Simulation summary

At the DFT (LDA) level, the (100) surface of ZrTa2C (Cmmm) (9.6 Å film) (remark: doubtful: it includes the strain energy of another functional's geometry) shows a γ_surf of 2.62 J m-2.
According to PET-OMat-S (machine-learned potential), an Al2AgMn(110) slab (P4/mmm, tetragonal) (3.9 Å thick layer) has a γ_surf of 1.29 J m-2.
According to DFT (r2SCAN), the (11-20) surface of IrRhCoCu (P3m1) (7.9 Å film) (remark: doubtful) has a γ_surf of 2.46 J m-2.
At the SevenNet-l3i5 (machine-learned potential) level, the (110) surface of VW3Cr4 (P4/mmm) (6.3 Å film) shows a γ_surf of 3.56 J m-2.
At the r2SCAN+SOC level, the (100) face of iridium monoboride (IrB) (Cmcm, orthorhombic) (4.0 Å thick layer) shows a γ_surf of 2.61 J m-2.
According to DFT-PBEsol, a Sr5Si4(010) slab (C2/m, monoclinic) (7.2 Å thick layer) has a γ_surf of 0.91 J m-2.
At the hybrid DFT (HSE06) level, an Al7Ta6(10-11) slab (R-3m, rhombohedral) (4.4 Å thick layer) (remark: doubtful: it includes the strain energy of another functional's geometry) shows a γ_surf of 2.22 J m-2.
Measurements on TiO2 (rutile, P42/mnm) find a mean surface energy of 2.2 J/m² (surface enthalpy). According to MS2, the (100) surface of ramsdellite TiO2 (Pnma) (18.8 Å film) (remark: doubtful: it includes the strain energy of another functional's geometry) has a γ_surf of 0.75 J m-2.
According to vdW-DF2, an AgLaOSe(100) slab (P4/nmm, tetragonal) (10.2 Å thick layer) has a γ_surf of 0.82 J m-2.
At the DFT (r2SCAN) level, the (010) surface of Ga3AlAs2Sb2 (Cm) (6.3 Å film) shows a γ_surf of 0.63 J m-2.
At the HISS level, an alpha-tellurium dioxide(101) slab (8.1 Å thick layer) (remark: doubtful: it includes the strain energy of another functional's geometry) shows a γ_surf of 0.33 J m-2.
According to SevenNet-0 (machine-learned potential), the (11-20) surface of Co2NiCu3 (P3m1) (3.7 Å film) has a γ_surf of 1.93 J m-2.